First-principles data

DFT (r2SCAN) gives tetragonal tin lead titanium oxide SnPbTi2O6 in P4mm, no. 99 a ρ of 6.447 g/cm3, an average distance from each atom to its closest neighbor of 1.963 angstrom and a unit-cell edge length a of 3.818 angstrom.
DFT (r2SCAN) predicts that monoclinic lead cadmium tin sulfide PbCdSn2S4 in P2/m, no. 10 has a computed electronic band gap of 0.0 eV.
hybrid DFT (HSE06) gives trigonal ZrTiSe3Te in P3m1, no. 156 an electronic DOS in a window of about ±0.2 eV centered on the Fermi energy of 0.155 states/eV per atom.
PBEsol+D3(BJ) predicts that orthorhombic Li2ZnCl2Br2 in Cmmm, no. 65 has an E_form of -1.7 eV atom⁻¹.
LAK gives tetragonal WMnAl intermetallic in I4mm, no. 107 (in the CrMnAl lattice) an electronic DOS in a window of about ±0.2 eV centered on the Fermi energy of 0.392 states/eV per atom and a Fermi velocity averaged over the Fermi surface of 3.888 10⁵ m/s.
HSE12s gives Ga4As2BiP in I-4 (+1.6% biaxial strain in the (110) plane, other dimensions held) a computed minimum direct band gap of 0.482 eV, a strain energy per atom of 6.253 meV per atom and an average in-plane stress (σ_xx + σ_yy)/2 (tensile > 0) of 2.516 GPa.
DFT-PBEsol gives rhombohedral Ta2W4Mo intermetallic in R-3m, no. 166 an incompressibility of 284 GPa.
DFT-PBEsol gives tetragonal RuTiAl intermetallic in I4mm, no. 107 an E_form of -0.6 eV atom⁻¹.
hybrid DFT (HSE06) predicts that WCu6Sn in P4/mmm has an electronic DOS in a window of about ±0.2 eV centered on the Fermi energy of 0.251 states/eV per atom.
HISS+SOC gives tetragonal TiTaCu intermetallic in P4/nmm, no. 129 an electronic DOS in a window of about ±0.2 eV centered on the Fermi energy of 0.748 states/eV per atom.
DFT-PBEsol predicts that cubic scandium silver copper silicide ScAgCuSi in F-43m, no. 216 (remark: without LO-TO splitting) has a highest phonon wavenumber at q = 0 (without LO–TO splitting) of 248 cm⁻¹.
SevenNet-l3i5 (machine-learned potential) gives CsK2Br3 in P-3m1 a Hill shear modulus of 5.60 GPa, a polycrystalline Young's modulus (Hill) of 14.55 GPa, a C11 of 18.70 GPa, a C12 of 6.98 GPa, a C13 of 9.88 GPa and a C33 of 17.74 GPa.